Calculated properties

Ti2Ni2GaBi (I-42d); r²SCAN; optical permittivity ε_opt 22.6; ε_ionic 7.01; RI 4.75; optical birefringence 0.011; electronic zero-frequency reflectivity R(0) 0.426; electronic contribution to the polarizability 21.0 Å³ per formula unit
NaP (P2₁2₁2₁); HSE; optical permittivity ε_opt 6.64; RI 2.58; optical birefringence 0.509; electronic zero-frequency reflectivity R(0) 0.194; electronic contribution to the polarizability 6.63 Å³ per formula unit
Mg₂CdZnSe₄ (I4̄2m); HSE; optical permittivity ε_opt 5.08; RI 2.25; optical birefringence 0.029; electronic zero-frequency reflectivity R(0) 0.148; electronic contribution to the polarizability 28.2 Å³ per formula unit
MoO2F2 (Cmcm); HSE; optical permittivity ε_opt 3.39; RI 1.84; optical birefringence 0.335; electronic zero-frequency reflectivity R(0) 0.088; electronic contribution to the polarizability 6.68 Å³ per formula unit
KSr(BH₄)₃ (Pna2₁); HSE; optical permittivity ε_opt 2.44; RI 1.56; optical birefringence 0.006; electronic zero-frequency reflectivity R(0) 0.048; electronic contribution to the polarizability 14.3 Å³ per formula unit
Sr3B6O11F2 (P21); HSE; optical permittivity ε_opt 2.58; RI 1.61; optical birefringence 0.042; electronic zero-frequency reflectivity R(0) 0.054; electronic contribution to the polarizability 20.0 Å³ per formula unit
Y3Sb5O12 (I-43m); r²SCAN; optical permittivity ε_opt 4.61; ε_ionic 13.4; RI 2.15; optical birefringence 0.000; electronic zero-frequency reflectivity R(0) 0.133; electronic contribution to the polarizability 40.9 Å³ per formula unit
Y₂NiMnO₆ (P2₁/c); r²SCAN+U and HSE06; optical permittivity ε_opt 5.29; ε_ionic 11.4; RI 2.30; optical birefringence 0.055; electronic zero-frequency reflectivity R(0) 0.155; electronic contribution to the polarizability 15.2 Å³ per formula unit
BaY2NiO5 (Immm); HSE; optical permittivity ε_opt 4.10; RI 2.03; optical birefringence 0.036; electronic zero-frequency reflectivity R(0) 0.115; electronic contribution to the polarizability 15.0 Å³ per formula unit
Cu2ZnSiS4 (Pc); HSE; optical permittivity ε_opt 6.01; RI 2.45; optical birefringence 0.044; electronic zero-frequency reflectivity R(0) 0.177; electronic contribution to the polarizability 21.4 Å³ per formula unit
LaZr₃F₁₅ (R3m); HSE; optical permittivity ε_opt 2.34; RI 1.53; optical birefringence 0.001; electronic zero-frequency reflectivity R(0) 0.044; electronic contribution to the polarizability 20.3 Å³ per formula unit
LiAl(PO₄)(OH) (P1̄); r²SCAN; optical permittivity ε_opt 2.64; ε_ionic 4.25; RI 1.62; optical birefringence 0.029; electronic zero-frequency reflectivity R(0) 0.057; electronic contribution to the polarizability 6.77 Å³ per formula unit; vs experiment: refractive index 1.613 (montebrasite, at 589 nm, least principal value)
BaAg₄Cu₃F₁₂ (Im3̄); r²SCAN and HSE06 (remark: has imaginary modes); optical permittivity ε_opt 2.63; RI 1.62; optical birefringence 0.000; electronic zero-frequency reflectivity R(0) 0.056; electronic contribution to the polarizability 25.1 Å³ per formula unit; largest ωLO among the polar modes 515 cm^-1
tetragonal Sr₂CaWO₆; HSE; optical permittivity ε_opt 3.81; RI 1.95; optical birefringence 0.020; electronic zero-frequency reflectivity R(0) 0.104; electronic contribution to the polarizability 16.0 Å³ per formula unit
Zn₂Fe₇O₁₂ (I4₁/amd); HSE; optical permittivity ε_opt 4.90; RI 2.21; optical birefringence 0.019; electronic zero-frequency reflectivity R(0) 0.143; electronic contribution to the polarizability 30.7 Å³ per formula unit
Cs₂AgVS₄ (Fddd); r²SCAN and r²SCAN+rVV10; optical permittivity ε_opt 4.14; ε_ionic 2.53; RI 2.03; optical birefringence 0.333; electronic zero-frequency reflectivity R(0) 0.116; electronic contribution to the polarizability 29.6 Å³ per formula unit
FeIn₂AlO₆ (R3); r²SCAN+U and HSE06; optical permittivity ε_opt 4.29; ε_ionic 10.5; RI 2.07; optical birefringence 0.075; electronic zero-frequency reflectivity R(0) 0.122; electronic contribution to the polarizability 13.5 Å³ per formula unit
InGaSiF₆ (P3m1); HSE; optical permittivity ε_opt 2.75; RI 1.66; optical birefringence 0.035; electronic zero-frequency reflectivity R(0) 0.062; electronic contribution to the polarizability 12.2 Å³ per formula unit
phoenicochroite (Pb₂CrO₅); HSE; optical permittivity ε_opt 4.62; RI 2.15; optical birefringence 0.145; electronic zero-frequency reflectivity R(0) 0.133; electronic contribution to the polarizability 17.0 Å³ per formula unit; vs experiment: refractive index 2.38 (phoenicochroite, at 589 nm, least principal value)
Zn₂TeSe (Cm); r²SCAN and r²SCAN+rVV10; optical permittivity ε_opt 7.19; ε_ionic 2.81; RI 2.68; optical birefringence 0.007; electronic zero-frequency reflectivity R(0) 0.209; electronic contribution to the polarizability 16.2 Å³ per formula unit
YVF5 (C2/c); r²SCAN+U and HSE06; optical permittivity ε_opt 2.18; ε_ionic 3.76; RI 1.48; optical birefringence 0.035; electronic zero-frequency reflectivity R(0) 0.037; electronic contribution to the polarizability 7.11 Å³ per formula unit
CaSi₆N₈ (Imm2); r²SCAN; optical permittivity ε_opt 4.26; RI 2.06; optical birefringence 0.049; electronic zero-frequency reflectivity R(0) 0.121; electronic contribution to the polarizability 21.8 Å³ per formula unit; largest ωLO among the polar modes 1164 cm^-1
CuAu₃Te₂ (R3̄m); HSE; optical permittivity ε_opt 9.79; RI 3.13; optical birefringence 0.077; electronic zero-frequency reflectivity R(0) 0.266; electronic contribution to the polarizability 28.6 Å³ per formula unit
Be₂Sn₂AsP₃ (C2); r²SCAN; optical permittivity ε_opt 10.2; ε_ionic 1.92; RI 3.20; optical birefringence 0.114; electronic zero-frequency reflectivity R(0) 0.274; electronic contribution to the polarizability 29.5 Å³ per formula unit